crystal, case, functional, remark, result
aqueous H2O + Si(OH)3(CH2Si(OH)3) reaction that gives Si(OH)3(CH3) + Si(OH)4, "undissociated molecules at 1 mol/L in pure water, no explicit solvent", LC-ωPBE-D3(BJ)/SMD//B3LYP-D4, checked against only a few measurements, Gibbs energy of reaction at 25 °C -86.7 kJ/mol
aqueous reaction HF + H6N2O2Si2 (SMILES O[Si]1(O)N[SiH2]N1) → SiF(OH)2(NHSiH2NH2), "undissociated molecules at 1 mol/L in pure water, no explicit solvent", ωB97M-V/SMD//B3LYP-D4, checked against only a few measurements; the continuum hydrates HF too weakly, Gibbs energy of reaction at 25 °C -127.4 kJ/mol; electronic energy of reaction -175.3 kJ/mol
the aqueous reaction HF + H8OSi4 (SMILES O[SiH]1[SiH2][SiH2][SiH2]1) → SiHF(OH)(SiH2SiH2SiH3), "undissociated molecules at 1 mol/L in pure water, no explicit solvent", LC-ωPBE-D3(BJ)/SMD//B3LYP-D4, checked against only a few measurements; the continuum hydrates HF too weakly, Gibbs energy of reaction at 25 °C -153.5 kJ/mol
H2O + Si(GeH3)3(OSiH3) → Si(OH)(GeH3)2(OSiH3) + GeH4 (in water), "undissociated molecules at 1 mol/L in pure water, no explicit solvent", LC-ωPBE-D3(BJ)/SMD//B3LYP-D4, checked against only a few measurements, Gibbs energy of reaction at 25 °C -75.3 kJ/mol
solution-phase process H2O + [Si(OH)3(BH3)]⁻ → Si(OH)4 + [BH4]⁻ (solvent: water), "undissociated molecules at 1 mol/L in pure water, no explicit solvent", ωB97M-V/SMD//B3LYP-D4, checked against only a few measurements, Gibbs energy of reaction at 25 °C -109.1 kJ/mol; electronic energy of reaction -95.2 kJ/mol
the aqueous reaction HF + [Si(OH)3(OB(OH)3)]⁻ → [B(OH)4]⁻ + SiF(OH)3, "undissociated molecules at 1 mol/L in pure water, no explicit solvent", DLPNO-CCSD(T)/CBS//B3LYP-D4 plus ωB97M-V/SMD solvation, "ωB97M-V favors borates' fluorination far too much, to judge by measurements; the continuum hydrates HF too weakly; continuum solvation is poor at so high a charge", Gibbs energy of reaction at 25 °C -24.1 kJ/mol
HF + SiHF2(SiH3) → SiF3(SiH3) + H2 (in water), "undissociated molecules at 1 mol/L in pure water, no explicit solvent", PBE0-D3(BJ)/SMD//B3LYP-D4, checked against only a few measurements; the continuum hydrates HF too weakly, Gibbs energy of reaction at 25 °C -112.6 kJ/mol
the aqueous reaction H2O2 + Zr(OH)3(OSi(OH)3) → Zr(OH)3(OOH) + Si(OH)4, "undissociated molecules at 1 mol/L in pure water, no explicit solvent", DLPNO-CCSD(T)/CBS//B3LYP-D4 plus ωB97M-V/SMD solvation, checked against only a few measurements, Gibbs energy of reaction at 25 °C 6.8 kJ/mol
SiH(NH2)3 + H2O2 → Si(OH)(NH2)3 + H2O (in water), "undissociated molecules at 1 mol/L in pure water, no explicit solvent", ωB97M-V/C-PCM//B3LYP-D4, checked against only a few measurements, Gibbs energy of reaction at 25 °C -443.3 kJ/mol
HOCl + GeH2(GeH3)2 → HCl + GeH2(GeH3)(OGeH3) (in water), "undissociated molecules at 1 mol/L in pure water, no explicit solvent", LC-ωPBE-D3(BJ)/SMD//B3LYP-D4, checked against only a few measurements, Gibbs energy of reaction at 25 °C -258.9 kJ/mol
SiHF2(SiH3) + H2O2 → H2O + SiF2(OH)(SiH3) (in water), "undissociated molecules at 1 mol/L in pure water, no explicit solvent", PBE0-D3(BJ)/SMD//B3LYP-D4, checked against only a few measurements, Gibbs energy of reaction at 25 °C -448.0 kJ/mol
Br2 + S(GeH3)(GeH2OH) → SBr(GeH3) + GeH2Br(OH) (in water), "undissociated molecules at 1 mol/L in pure water, no explicit solvent", DLPNO-CCSD(T)/CBS//B3LYP-D4 plus ωB97M-V/SMD solvation, checked against only a few measurements, Gibbs energy of reaction at 25 °C -70.8 kJ/mol
NH3 + Si(NH2)3(NHSiH3) → SiH3(NH2) + Si(NH2)4 (in water), "undissociated molecules at 1 mol/L in pure water, no explicit solvent", ωB97M-V/SMD//B3LYP-D4, checked against only a few measurements, Gibbs energy of reaction at 25 °C 11.3 kJ/mol; electronic energy of reaction 17.7 kJ/mol
the aqueous reaction CH3C(O)OOH + GeH(GeH3)(SiH3)2 → CH3COOH + GeH(SiH3)2(OGeH3), "undissociated molecules at 1 mol/L in pure water, no explicit solvent", DLPNO-CCSD(T)/CBS//B3LYP-D4 plus ωB97M-V/SMD solvation, checked against only a few measurements, Gibbs energy of reaction at 25 °C -335.2 kJ/mol
the aqueous reaction NH2OH + Si(OH)2(GeH3)2 → Si(OH)2(GeH3)(ONH2) + GeH4, "undissociated molecules at 1 mol/L in pure water, no explicit solvent", ωB97M-V/SMD//B3LYP-D4, checked against only a few measurements, Gibbs energy of reaction at 25 °C -97.1 kJ/mol; electronic energy of reaction -93.6 kJ/mol
HCl + GeH(OH)(GeH3)2 → H2O + GeHCl(GeH3)2 (in water), "undissociated molecules at 1 mol/L in pure water, no explicit solvent", PBE0-D3(BJ)/SMD//B3LYP-D4, checked against only a few measurements, Gibbs energy of reaction at 25 °C -60.9 kJ/mol
the aqueous reaction H2O2 + Al(OH)2(OAlF2(H2O))(H2O) → AlF2(OOH)(H2O) + Al(OH)3(H2O), "undissociated molecules at 1 mol/L in pure water, no explicit solvent", ωB97M-V/C-PCM//B3LYP-D4, checked against only a few measurements, Gibbs energy of reaction at 25 °C 65.3 kJ/mol
aqueous reaction Si(CH3)3(OSi(CH3)3) + H2O → Si(OH)(CH3)3 + Si(OH)(CH3)3, "undissociated molecules at 1 mol/L in pure water, no explicit solvent", PBE0-D3(BJ)/SMD//B3LYP-D4, checked against only a few measurements, Gibbs energy of reaction at 25 °C 6.6 kJ/mol
aqueous H2O + Si(OH)3(OS(O)2(OH)) reaction that gives H2SO4 + Si(OH)4, "undissociated molecules at 1 mol/L in pure water, no explicit solvent", LC-ωPBE-D3(BJ)/SMD//B3LYP-D4, checked against only a few measurements, Gibbs energy of reaction at 25 °C -12.9 kJ/mol
aqueous reaction H2SO4 + Al(OH)2(OAl(OH)2(H2O))(H2O) → S(O)2(OH)(OAl(OH)2(H2O)) + Al(OH)3(H2O), "undissociated molecules at 1 mol/L in pure water, no explicit solvent", ωB97M-V/C-PCM//B3LYP-D4, checked against only a few measurements, Gibbs energy of reaction at 25 °C 12.4 kJ/mol
aqueous NH3 + Ge(OH)3(OGe(OH)3) reaction that gives Ge(OH)3(NH2) + Ge(OH)4, "undissociated molecules at 1 mol/L in pure water, no explicit solvent", r2SCAN-D4/SMD//B3LYP-D4, checked against only a few measurements, Gibbs energy of reaction at 25 °C 18.5 kJ/mol
Si(OH)(CH3)3 + H2O → CH4 + Si(OH)2(CH3)2 (in water), "undissociated molecules at 1 mol/L in pure water, no explicit solvent", LC-ωPBE-D3(BJ)/SMD//B3LYP-D4, checked against only a few measurements, Gibbs energy of reaction at 25 °C -101.0 kJ/mol
SiF(SiH3)3 + H2O2 → HF + Si(OOH)(SiH3)3 (in water), "undissociated molecules at 1 mol/L in pure water, no explicit solvent", PBE0-D3(BJ)/SMD//B3LYP-D4, checked against only a few measurements; the continuum hydrates HF too weakly, Gibbs energy of reaction at 25 °C 44.2 kJ/mol
aqueous HF + B(NH2)2(NHB(OH)(NH2)) reaction that gives B(NH2)3 + BF(OH)(NH2), "undissociated molecules at 1 mol/L in pure water, no explicit solvent", LC-ωPBE-D3(BJ)/SMD//B3LYP-D4, "ωB97M-V favors borates' fluorination far too much, to judge by measurements; the continuum hydrates HF too weakly", Gibbs energy of reaction at 25 °C -59.2 kJ/mol